We ran r2SCAN on CaAg2Ga2 (I4/mmm) and found that its electronic DOS at the Fermi energy is 0.48 per eV per atom.
When Sn6SeS5 (#12) is calculated with r2SCAN+rVV10, the imaginary part of the interband dielectric function at 0.5 eV is 19, the imaginary part of the interband dielectric function at 0.75 eV is 15, the imaginary part of the interband dielectric function at 1 eV is 16, the imaginary part of the interband dielectric function at 1.25 eV is 19, the imaginary part of the interband dielectric function at 1.5 eV is 22 and the imaginary part of the interband dielectric function at 2 eV is 29.